Computed values

* monoclinic strontium aluminum vanadium oxide (SrAlVO₅) (space group C2/c): HSE06 hybrid DFT lattice constant a 6.808 Å, lattice constant b 9.041 Å, lattice constant c 6.854 Å
* orthorhombic Cu₂SiS₃ (space group Cmc2₁): HSE06 hybrid DFT lattice constant a 11.01 Å, lattice constant b 6.423 Å, lattice constant c 6.058 Å, density 3.896 g/cm³, mean distance to the nearest neighbour 2.175 Å, shortest distance between two atoms 2.089 Å; vs observed: a = 3.684, c = 6.004 Å (high-temperature form, 298 K, on the paper's own axes), density 3.81 g/cm³ (high-temperature form)
* monoclinic TiSbTe (space group C2/m): r2SCAN meta-GGA lattice constant a 6.823 Å, lattice constant b 13.06 Å, lattice constant c 3.767 Å
* cubic intermetallic PdAu₇ (space group Fm-3m), Ni substituting for Pd (NiPd), 1/4 substitution: r2SCAN meta-GGA lattice constant a 8.169 Å, mean distance from the doped site to its 12 nearest neighbours 2.853 Å, change in volume per atom -0.642 %
* trigonal rhodium telluride (Rh₅Te₈) (space group P-3m1), P substituting for Te (PTe) (3-fold site), 1/16 substitution: r2SCAN meta-GGA lattice constant a 7.911 Å, lattice constant c 5.639 Å, mean distance from the doped site to its 3 nearest neighbours 2.305 Å, change in volume per atom -0.123 %
* In4Ga3AlN8 (space group Cmm2), Si substituting for In (site 3 of 3), 1 in 8: r2SCAN meta-GGA lattice constant a 6.616 Å, lattice constant b 6.624 Å, lattice constant c 9.412 Å, mean distance from the doped site to its 4 nearest neighbours 1.807 Å, change in volume per atom -2.471 %
* orthorhombic beryllium mercury zinc sulfide (BeHgZnS₃) (space group Imm2), As substituting for S (AsS) (next to 2 Be), 1/15 substitution: HSE06 hybrid DFT lattice constant a 3.782 Å, lattice constant b 3.712 Å, lattice constant c 16.92 Å, mean distance from the doped site to its 2 nearest neighbours 2.266 Å, change in volume per atom 0.815 %
* triclinic PbSnSTe (space group P1), Bi substituting for Te (BiTe) (next to 2 Pb and 4 Sn), 1/8 substitution: GGA-PBEsol lattice constant a 4.260 Å, lattice constant b 7.382 Å, lattice constant c 7.580 Å, mean distance from the doped site to its 6 nearest neighbours 3.120 Å, change in volume per atom -0.384 %
* Y2Pd3ZnSi4 (space group P-4m2), Fe substituting for Pd (5-fold site), 1 in 12: r2SCAN meta-GGA lattice constant a 4.088 Å, lattice constant c 10.11 Å, mean distance from the doped site to its 5 nearest neighbours 2.239 Å, change in volume per atom -0.869 %
* Mg2Zn3O5 (space group Cm), Mn substituting for Zn (site 1 of 2), 1 in 9: r2SCAN meta-GGA lattice constant a 5.580 Å, lattice constant b 16.18 Å, lattice constant c 3.242 Å, mean distance from the doped site to its 4 nearest neighbours 2.039 Å, change in volume per atom 0.740 %
* tetragonal intermetallic ScMn₂Ga₄ (space group I4/mmm), Nb substituting for Sc (NbSc), 1/4 substitution: GGA-PBEsol lattice constant a 6.304 Å, lattice constant c 5.101 Å, mean distance from the doped site to its 4 nearest neighbours 2.633 Å, change in volume per atom -0.595 %
* thortveitite-type Sc₂Ge₂O₇, Ru substituting for Ge (RuGe), 1/6 substitution: HSE06 hybrid DFT lattice constant a 6.526 Å, lattice constant b 8.754 Å, lattice constant c 4.958 Å, mean distance from the doped site to its 4 nearest neighbours 1.864 Å, change in volume per atom 0.948 %
* ScIn2N3 (space group Immm), Cd substituting for In, 1 in 10: r2SCAN meta-GGA lattice constant a 3.266 Å, lattice constant b 4.640 Å, lattice constant c 9.722 Å, mean distance from the doped site to its 6 nearest neighbours 2.385 Å, change in volume per atom 0.337 %
* cubic yttrium scandium nitride (YSc₇N₈) (space group Fm-3m): r2SCAN meta-GGA lattice constant a 9.108 Å
* trigonal scandium indium gallium nitride (ScIn₂Ga₃N₆) (space group P3m1), Ge substituting for N (GeN) (next to 3 Ga and 1 Sc), 1/24 substitution: r2SCAN meta-GGA lattice constant a 3.381 Å, lattice constant c 16.57 Å, mean distance from the doped site to its 4 nearest neighbours 2.418 Å, change in volume per atom 3.023 %
* ramsdellite TiO₂, Cu substituting for Ti (CuTi), 1/8 substitution: HSE06 hybrid DFT lattice constant a 9.531 Å, lattice constant b 2.937 Å, lattice constant c 4.916 Å, mean distance from the doped site to its 6 nearest neighbours 1.964 Å, change in volume per atom 0.980 %
* ScVO4 (space group Cmcm), Sn substituting for V, 1 in 6: r2SCAN meta-GGA lattice constant a 5.708 Å, lattice constant b 8.508 Å, lattice constant c 6.518 Å, mean distance from the doped site to its 4 nearest neighbours 1.940 Å, change in volume per atom 1.353 %
* tetragonal intermetallic Ca₂NiZn₇ (space group P-4m2): r2SCAN meta-GGA lattice constant a 4.083 Å, lattice constant c 10.72 Å
* hexagonal intermetallic Mg₂La (space group P6₃/mmc): r2SCAN meta-GGA lattice constant a 6.230 Å, lattice constant c 10.13 Å
* D0c Pt₃Al, Mg substituting for Al (MgAl), 12.5% Mg substitution: r2SCAN meta-GGA lattice constant a 5.481 Å, lattice constant c 7.880 Å, mean distance from the doped site to its 12 nearest neighbours 2.786 Å, change in volume per atom 0.316 %
* monoclinic Cu₂HgGeS₂Se₂ (space group C2), Cl substituting for Se (ClSe), 1/8 substitution: r2SCAN meta-GGA lattice constant a 12.15 Å, lattice constant b 5.640 Å, lattice constant c 5.633 Å, mean distance from the doped site to its 4 nearest neighbours 2.642 Å, change in volume per atom 0.799 %
* cubic BAs (space group F-43m), Li substituting for B (LiB), 1/27 substitution: r2SCAN meta-GGA lattice constant a 4.806 Å, mean distance from the doped site to its 4 nearest neighbours 2.222 Å, change in volume per atom 1.383 %
* tetragonal francium lithium mercury sulfide (FrLiHgS₂) (space group I-4m2), In substituting for Hg (InHg), 20% In substitution: r2SCAN meta-GGA lattice constant a 4.343 Å, lattice constant c 14.54 Å, mean distance from the doped site to its 4 nearest neighbours 2.477 Å, change in volume per atom 2.538 %
* monoclinic magnesium lanthanum titanium oxide (MgLa₂TiO₆) (space group C2/m), F substituting for O (FO) (5-fold site), 1/18 substitution: r2SCAN meta-GGA lattice constant a 9.617 Å, lattice constant b 5.584 Å, lattice constant c 5.618 Å, mean distance from the doped site to its 2 nearest neighbours 2.120 Å, change in volume per atom 1.167 %